Calculated properties

Calculations on one H2 molecule in Al2SiO5 with an amorphous structure with PBE0-D3(BJ) on r²SCAN+rVV10 geometries (remark: not checked against measurements; a learned potential made the glass) yield a median permeation barrier over 5 cells (highest point on the lowest-barrier path through the glass, relative to the free gas) of 1.20 eV.

Calculations on Li incorporated on the Ga sublattice paired with interstitial Li (Li_Ga–Li_i) in β-Ga2O3 (energetically preferred configuration in each charge state) with HSE06 (remark: not checked against measurements) yield a ΔV_rel (q = -1, EF = EV) of 6.9 Å³, a relaxation volume of the defect with charge -1, electron chemical potential at the CBM of -0.5 Å³, a slope of defect formation energy vs. (001) biaxial tensile strain, charge state -1, Fermi level at VBM of -163 meV/% and a dE_f/dε (uniaxial stress ∥ [100], tensile ε > 0, q = -1, EF = E_VBM) of -95 meV/%.

With transition-state theory on rev-vdW-DF2//r²SCAN+rVV10, we obtain for the reaction O-H* + BuCCH → O-(BuCCH·H)* (BuCCH = 1-hexyne) on amorphous Al2O3 with 7.2 OH/nm² (A = 1.11 nm², P = 10 Pa) (remark: this method missed its lab check on sticking probabilities; includes a surface proton's move; one patch of a glass that a learned potential made; other bonds change too; the slab has a lower form) an Arrhenius activation energy of the reaction from the adsorbed state at 250 °C of 1.24 eV, a log10 of the forward rate constant from the adsorbed state (s⁻¹) at 250 °C of -1.1, a log10(k_−1/s⁻¹) for the reverse step at 250 °C of 1.8 and a log10 of the site-normalized forward reaction rate in s⁻¹ at 250 °C, treating the reaction as irreversible of -7.7.

Calculations on interstitial O2 in a-InGaZnO4 (cooling rate 270 K/ps) (site next to a void, relaxing at q = 0 to triplet O2 with no O–metal bonds) with HSE06 (remark: a learned potential made the glass; not checked against measurements, and a related check on crystals missed; one site in one model) yield an Ec − ε(0/2-) of 0.64 eV, an Ec − ε(0/-) of 1.00 eV and an Ec − ε(-/2-) of 0.29 eV.

With PBEsol, we obtain for In2 Pd8 Se1 (No. 123) (r2SCAN-optimized geometry) a G/A (ballistic) across (001) of 0.178 ×10¹⁵ S/m², a G/A (ballistic) across (100) of 0.258 ×10¹⁵ S/m², a G/A (ballistic) across (110) of 0.249 ×10¹⁵ S/m², a G/A (ballistic) across (101) of 0.254 ×10¹⁵ S/m² and a G/A (ballistic) across (111) of 0.250 ×10¹⁵ S/m².

Calculations on one He atom in Ta2O5 with an amorphous structure (site of lowest insertion energy in one supercell, nearest atom of the unperturbed glass 3.16 Å from its center, tightest contact He–O 3.16 Å, thermal motion neglected) with r²SCAN+rVV10 (remark: a learned potential made the glass) yield a QTAIM charge of He of -0.01 e, a max. atomic displ. (host atoms) of 0.01 angstrom and a ΔE_strain of the amorphous host of 0.00 eV.

Calculations on an extra C atom in amorphous WSi2 (in one cell, at the most stable site, with nearby atoms Si 1.87, Si 1.93, Si 1.98, Si 1.99, Si 1.99 Å away, without zero-point energy) with PBEsol on rescaled r²SCAN geometries (remark: not checked against measurements; a learned potential made the glass) yield a solution energy at the most stable site (per atom, from diamond) of 0.71 eV.

Calculations on an O vacancy near the interface of monoclinic-phase HfO2(001) on an amorphous SiO2 layer (m-HfO2, 3.4 Å from interface 1, 3×Hf coordination) with r²SCAN (remark: one site in one model; the same calculation in HSE06 missed its lab check) yield a U_eff (q = -1) of -0.23 eV.

Calculations on one N2 molecule in Si2N2O with an amorphous structure (at one cell's bottleneck, in a ring of 6 Si, 5 N and 1 O atoms, centred 1.83 Å from the nearest atom of the undisturbed glass, closest contact N to N 2.33 Å) with PBE0-D3(BJ) on r²SCAN+rVV10 geometries (remark: not checked against measurements; a learned potential made the glass; for the intact gas, which may also react with the glass) yield an Ea for permeation (highest transition state on the easiest route through the glass vs. the free gas) of 3.82 eV and an overall diffusion barrier along the optimal minimum-energy path (MEP) through the glass, referenced to the lowest-energy site of 3.08 eV.

Calculations on a TiN(001)/P4mm-PbTiO3(001)/TiN(001) capacitor under short-circuit boundary conditions (17 cation planes thick, ending in PbO, rock-salt TiN strained to fit the film, abrupt single-domain model) with PBEsol on r²SCAN+rVV10 geometries (remark: not checked against measurements; the electrode is strained by up to 8.1%; carriers spilled into the film in r2SCAN+rVV10, so barriers and fields reflect a pinned band edge, not the interface) yield an out-of-plane electric field Ez inside the film (negative if antiparallel to P) of 0.2 MV/cm.

With r²SCAN ΔSCF on r²SCAN+rVV10 geometries, we obtain for a C atom (bonded to H and 2 C, and to Ir of the surface; C-C 1.42 to 1.47 Å, C-surface Ir 2.30 Å; one of 2 alike) of intact adsorbed benzene on Ir(111), with a quarter layer of O in fcc hollows (2×2) (coverage 0.98 per nm²) (remark: not checked against measurements; a bond of the surface opens) a core-level C 1s binding-energy shift (relative to C bonded to H and 2 C in gaseous C6H6, after adding the adsorbate-free surface's work function) of -0.33 eV, an initial-state part of the C 1s shift (relative to C bonded to H and 2 C in gaseous C6H6, after adding the adsorbate-free surface's work function) of 2.63 eV and a final-state (screening) part of the C 1s shift (relative to C bonded to H and 2 C in gaseous C6H6, after adding the adsorbate-free surface's work function) of -2.96 eV.

Calculations on Ag adatom on free-standing 1L 1H-WSe2 with one V_W point defect with rev-vdW-DF2 on r²SCAN+rVV10 geometries (remark: not checked against measurements; leaving the opening costs more) yield an energy barrier for penetration through the sheet from above, measured from the landing site of 0.03 eV and a through-layer migration barrier for an atom landing on the lower face, relative to its landing site of 0.03 eV.

Calculations on the surface reaction CH3C(CH)N_ads → CH3CCH_ads + N_ads on CoSi(100), Co/Si termination with r²SCAN+rVV10//rev-vdW-DF2 (remark: not checked against measurements; the energy of spin polarization is rev-vdW-DF2's; the slab's lower magnetic state isn't used) yield a reaction energy for separately adsorbed reactants and products of 0.70 eV.

With scalar-relativistic CCSD(T), we obtain for a two-atom system of uncharged Ti and Bi in free space (lowest state found, E(AB) − E(A) − E(B)) (remark: not checked against measurements; lacks spin-orbit coupling, which matters here) an interaction energy at a separation of 1.1 Å of 135.9 eV, an interaction energy at a separation of 1.2 Å of 92.39 eV, an interaction energy at a separation of 1.3 Å of 62.15 eV, an interaction energy at a separation of 1.4 Å of 41.84 eV, an interaction energy at a separation of 1.5 Å of 28.31 eV and an interaction energy at a separation of 1.6 Å of 18.88 eV.

With B2GP-PLYP-D3(BJ)//ωB97X-D3(BJ), we obtain for the gas-phase dissociative ionization e⁻ + Rh(Me-amd)(C2H4)2 → Rh(Me-amd)(C2H4) + C2H4⁺ + 2 e⁻ (Me-amd: N,N'-dimethylacetamidinato) (remark: not checked against measurements) a thermochemical threshold Eth(0 K) of 12.06 eV.

With PBEsol, we obtain for polar orthorhombic (Pca21) Hf0.5Zr0.5O2 with Sn on 6.25% of the cation sites ((001) film at 0% biaxial strain, one quasi-random Hf15Zr15Sn2O64 cell) (remark: not checked against measurements) an εr^S (static, mean) of 24.1, a static dielectric constant normal to the film at fixed strain of 25.2, a mean optical dielectric constant of 5.32, a static dielectric tensor component ε11 at fixed strain, with 1 along the long axis a of 20.9, an εb at fixed strain (static) of 26.2 and a κ along the polar axis c (static, fixed strain) of 25.2.

With HSE06, we obtain for wurtzite GaN with Li on 2.08% of the cation sites and Si on 4.17% of the cation sites (stress-free, one quasi-random Ga45Si2LiN48 cell) (remark: the same calculation in r2SCAN+rVV10 missed its lab check) an in-plane optical dielectric constant (perpendicular to c) of 5.03 and an ε∞ parallel to c of 5.17.

Calculations on the aqueous cleavage of the Si-N bond of Si(OSi(OH)3)(OH)2-NHSiH3 (a cluster model of nitride with silica on it) by acid hydrolysis with H3O⁺ (3 further explicit waters, etchant at 1 mol/L, associative path) with PBE0-D3(BJ)/SMD//B3LYP-D4 (remark: this method missed its lab check; the change with temperature is unreliable; ωB97M-V's Si-N barriers are far below those from measured etch rates) yield a log10(k_Eyring/s⁻¹) per bond at 80 °C with 1 mol/L etchant of 5.1 and a log10(k_Eyring/s⁻¹) per bond at 160 °C with 1 mol/L etchant of 4.3.

With r²SCAN+rVV10, we obtain for an inhibitor layer of pinacolborane (bound by HBpin → BC6H12O2* + ½ H2) on bare (111) face of copper (supercell area of 1.48 nm²) (remark: this method missed its lab check on layers' densities and losses) a saturation uptake per unit area, until sites run out or further molecules gain over 0.5 eV less than the first of 2.7 molecules per nm².

With HSE06, we obtain for near-interfacial V_O defect with one S atom added, a-Al2O3 on a-InGaZnO4 (6.4 Å into the a-InGaZnO4 from interface 1) (remark: one site in one model; the glass itself may hold the carrier; its depth differs with its charge; this method missed its lab check) an ε(+3/+2) − E_VBM, a-InGaZnO4 of 0.66 eV and an ε(+2/0) − E_VBM, a-InGaZnO4 of 2.15 eV.

Calculations on MoO2F2 adsorbed on Mo(321) with detailed balance with unit sticking on RPBE//rev-vdW-DF2 (remark: the same calculation in rev-vdW-DF2 missed its lab check on binding energies; some starts fell apart, so it may be short-lived) yield a common logarithm of the desorption rate coefficient k_des in s⁻¹ at 200 °C of -17.0, a common logarithm of the desorption rate coefficient k_des in s⁻¹ at 300 °C of -10.8 and a common logarithm of the desorption rate coefficient k_des in s⁻¹ at 400 °C of -6.5.

Calculations on electron-impact ion-pair formation from gas-phase NH2Cl giving NH2⁺ and Cl⁻ with ωB97M-V//ωB97X-D3(BJ) (remark: not checked against measurements) yield a thermochemical threshold Eth(0 K) of 10.13 eV.

With HSE06, we obtain for interstitial C (C_i) in zinc-blende Si0.5Ge0.5 (an ordered alloy, charge +1, spin 1/2, about C2v symmetry, nucleus: Ge with 4 Si at 2.38 to 2.40 Å, 3.33 Å from the atom with the most spin, mean of 4 alike) (remark: sensitive to the k-mesh; rough, as it's sensitive to the k-mesh; the isotropic part lacks core polarization) a smallest-magnitude principal value of the ⁷³Ge hyperfine tensor of -9.47 MHz, a ⁷³Ge A-tensor principal component (second largest in magnitude) of -9.73 MHz and a principal component of A(⁷³Ge) with the largest absolute value of -16.7 MHz.

With transition-state theory on r²SCAN+rVV10, we obtain for the reaction Mo(MeCp)(CO)2(NO) → O* + C8H7MoNO2* (Mo(MeCp)(CO)2(NO) = dicarbonyl(methylcyclopentadienyl)(nitrosyl)molybdenum) at a full inhibitor layer of acetic acid (bound by AcOH → C2H3O2* + ½ H2; 7.4 per nm²), less one molecule per cell, on bare (110) face of tungsten (A = 1.48 nm², P = 10 Pa) (remark: not checked against measurements; a product has no bond to the surface, and might desorb; its electronic state is in doubt; with estimated vibrations) a log10 of the net rate per site in s⁻¹ at 150 °C, ignoring competing reactions of -18.3, a log10 of the net rate per site in s⁻¹ at 250 °C, ignoring competing reactions of -15.8 and a log10 of the net rate per site in s⁻¹ at 350 °C, ignoring competing reactions of -14.1.

With transition-state theory on rev-vdW-DF2//r²SCAN+rVV10, we obtain for GeCl4 adsorbed on clean Si(100)-p(2×2) with buckled dimers (supercell area of 1.18 nm²) (remark: this method missed its lab check on desorption; a lower, reacted state exists) an Arrhenius Ea for molecular desorption at 250 °C of 0.35 eV, a base-10 logarithm of the rate constant for desorption of the intact molecule in s⁻¹ at 150 °C of 11.5, a base-10 logarithm of the rate constant for desorption of the intact molecule in s⁻¹ at 250 °C of 12.3 and a base-10 logarithm of the rate constant for desorption of the intact molecule in s⁻¹ at 350 °C of 12.8.

With optB88-vdW//rev-vdW-DF2, we obtain for the surface reaction SiH3F* → SiH2F* + H* on the Si-terminated MnP-type RhSi(011) surface (axes b < a < c) (remark: not checked against measurements) a reaction energy for separately adsorbed reactants and products of -0.86 eV.

With transition-state theory on optB88-vdW//r²SCAN+rVV10, we obtain for acetic acid adsorbed on disordered RuO2 on Ru(0001) with an OH density of 3.8 nm⁻² (ruthenium native-oxide model) (A = 1.57 nm², P = 10 Pa) (remark: not checked against measurements; its electronic state is in doubt; one patch of a glass that a learned potential made) a log10(θ) at adsorption-desorption equilibrium for the intact molecule, 250 °C, reactions ignored of -1.0.

With HSE06//r²SCAN+rVV10, we obtain for initially bare (110)-oriented rutile TiO2 after replacement of 5.2 × 10¹⁴ O atoms/cm² with 2 Cl per atom removed (cell area 1.15 nm²) (remark: a rebuilt layer, which a real surface needn't reach; sensitive to the slab's thickness) a ΔE_vac vs. the unmodified surface (referenced to the potential deep in the slab) of 1.11 eV.

With RPBE//r²SCAN+rVV10, we obtain for the reaction Ni(CH3CN)* + 2 Cl* → Ni vacancy + NiCl2(CH3CN)(g) at a top Ni atom (originally bonded to 5 Cl) on NiCl2(10-14) (1.44 nm² cell) (remark: not checked against measurements) an energy to desorb the etch product of 1.16 eV.

With LC-ωPBE-D3(BJ)/SMD//B3LYP-D4, we obtain for the aqueous cleavage of the Si-O bond of Si(CH3)3-OSi(CH3)2(OSi(CH3)3) by OH⁻ (3 further explicit waters, etchant at 1 mol/L, associative path) (remark: this method missed its lab check) a largest free energy barrier at 25 °C measured from the reactants or any preceding minimum of 97.4 kJ mol⁻¹ and a log10(k_Eyring/s⁻¹) per bond at 25 °C with 1 mol/L etchant of -4.3.

With scalar-relativistic MP2, we obtain for a two-atom system of uncharged Sr and Ta in free space (lowest electronic state found, head-on collision, vs. center-of-mass energy) (remark: not checked against measurements) a classical turning point at 300 eV of 0.936 angstrom and a classical turning point at 1000 eV of 0.692 angstrom.

With PBEsol, we obtain for TiO2 in the rutile structure with Sn occupying 1 of the Ti sites in 8 formula units ((110) epitaxial film at a biaxial misfit strain of -2%, C2/m phase) (remark: not checked against measurements) a strain energy relative to the unstrained cell of 37.3 meV per formula unit and a ½(σ11 + σ22) in the film plane (positive when tensile) of -10.4 GPa.